Calculated properties

With TPSS, we obtain for the (110) cubic InN surface (16.1 Å film) (remark: doubtful: it includes the strain energy of another functional's geometry) a surface energy per unit area of 1.35 J m-2.

With DFT-LDA, we obtain for the (110) CsCl-type CuPd surface (10.7 Å film) a surface energy per unit area of 2.12 J m-2.

With PET-OMAD-S (machine-learned potential), we obtain for the (11-20) C2NbSi surface (space group R3m, No. 160) (8.0 Å film) a surface energy per unit area of 1.97 J m-2.

With PBE+D3, we obtain for the (110) CGeSi2 surface (space group Pmc2_1, No. 26) (12.0 Å film) (remark: doubtful: it includes the strain energy of another functional's geometry) a surface energy per unit area of 0.77 J m-2.

With DFT (PBE), we obtain for the (110) InNa surface (space group Pm-3m, No. 221) (8.0 Å film) a surface energy per unit area of 0.36 J m-2.

With r2SCAN meta-GGA, we obtain for the (100) surface of SiO2 (space group P21) (13.0 Å film) a surface energy per unit area of 1.91 J m-2. As measured, SiO2 (amorphous) has a mean surface energy of 0.259 J/m² (296 K, surface in air, HF solution calorimetry).

With MACE-MPA-0 (machine-learned potential), we obtain for the (001) rock-salt InP surface (space group Fm-3m, No. 225) (8.2 Å film) a surface energy per unit area of 0.29 J m-2. As measured, InP (F-43m) has a surface energy of 0.86 J/m² (single crystal, (110) face, indentation bend fracture).

With PET-MAD-S 1.6 (machine-learned potential), we obtain for the (11-20) As2BeSn surface (space group R3m, No. 160) (3.9 Å film) a surface energy per unit area of 0.60 J m-2.

With PET-OMAD-S (machine-learned potential), we obtain for the (11-20) PdSeTe surface (space group P3m1, No. 156) (9.8 Å film) a surface energy per unit area of 0.76 J m-2.

With PBEsol+D3, we obtain for the (11-20) surface of MgZn4S4Se (space group R3m) (3.9 Å film) (remark: doubtful: it includes the strain energy of another functional's geometry) a surface energy per unit area of 0.64 J m-2.

With DFT-LDA, we obtain for the (100) monoclinic N3Na surface (11.8 Å film) (remark: doubtful: it includes the strain energy of another functional's geometry) a surface energy per unit area of 0.25 J m-2.

Calculations on the (110) AlAuCu2 surface (space group Pmmm, No. 47) (8.8 Å film) with MACE-MPA-0 (machine-learned potential) yield a surface energy per unit area of 0.83 J m-2.